{"compound": "Q³ α-cristobalite SiO2(101) surface (4.9 SiOH nm⁻²)", "system": "band of the O-H stretch of weakly hydrogen-bonded OH bonded to Si (one mode per cell) at the reacting site after the step O-HfCl3* + Me2NNH2 → O-HfCl2(NHNMe2)* + HCl (earlier: HfCl4 binds at O-H and loses Cl as HCl), cell area 1.6 nm²", "method": "rev-vdW-DF2", "remark": "such values missed their lab check in r2SCAN+rVV10; the product may have lower forms", "harmonic wavenumber [1/cm]": 3647}